Simulation summary

Task: estimate the r²SCAN+rVV10 result for the band of the bend of OH bonded to Si and Zr (mixed with the Si-O stretch of OH bonded to Si; one mode per cell) at the reacting site before the step Zr-O-H* + Hf(NMe2)4 → Zr-O-Hf(NMe2)3* + HNMe2 (earlier: ZrCl4 binds at O-H and loses Cl as HCl, then H2O replaces the grafted group's Cl with OH, releasing HCl (three times)) on hydroxylated (101) face of α-cristobalite SiO₂ with 4.9 OH nm⁻² present as single silanols (cell area 1.6 nm²).
Answer: share of the assigned vibration in the band 52 %